Simulation summary

Q: What does r2SCAN meta-GGA give for triclinic In$_2$Sn$_5$Ir$_4$Te$_6$ [No. 1]?
A: The computed minimum direct band gap is 0.40 eV.

Task: estimate the r2SCAN with the coupling to phonons result for trigonal SrCa$_3$Al$_3$Si$_5$ [No. 156].
Answer: Sommerfeld constant γ from r2SCAN 17.70 mJ/(mol K²)

Task: estimate the r2SCAN meta-GGA result for monoclinic CuBe$_4$ [No. 11].
Answer: volume per atom 9 Å³/atom

Task: estimate the r2SCAN+rVV10 result for B3ON2F [Pmmn].
Answer: density 2.31 g/cm^3 and crystal binding energy relative to isolated atoms 6.56 eV atom⁻¹

Task: estimate the HSE06 hybrid DFT result for trigonal CaTaSbO$_6$ [No. 149].
Answer: computed minimum direct band gap 5.03 eV, computed E$_g$ (with SOC) 4.80 eV, density 6.01 g/cm^3 and decomposition energy (negative if stable) 55 meV per atom

Task: estimate the HSE06, on the structure from r2SCAN+U, of the electrons alone, at long wavelengths result for FeNbO4 [P21212].
Answer: refractive index n 2.431 and optical birefringence 0.102

Experimentally, ZnTe (F-43m) has a shear modulus of 23.5 GPa and a Young's modulus of 61.3 GPa (bulk sample, nanoindentation).
Task: estimate the r2SCAN+rVV10 result for orthorhombic zinc telluride (ZnTe) [No. 63].
Answer: shear modulus of elasticity 23 GPa and elastic modulus 57 GPa

Task: estimate the DFT (PBEsol) result for CaPd4Te2 [P42/mnm].
Answer: incompressibility 113 GPa

Q: What does r2SCAN meta-GGA give for tetragonal rubidium disilicate (Rb$_2$Si$_2$O$_5$) [No. 137]?
A: The magnetization M is 0.0 Bohr magnetons per atom.

Task: estimate the r2SCAN meta-GGA result for LiVO3 [R3c].
Answer: volume per atom 9 Å³/atom

Q: What does r2SCAN meta-GGA give for a (01$\bar{1}$5) slab of rhombohedral Y$_4$P$_2$S [No. 166]?
A: The work function Φ is 2.9 eV.

Q: What does r2SCAN+rVV10 give for a (100) slab of orthorhombic Au$_2$Hg [No. 71]?
A: The work function Φ is 4.8 eV.